First-principles data

We ran PBE+D3 on gallium antimonide and found that its volume is 29 Å³ per atom.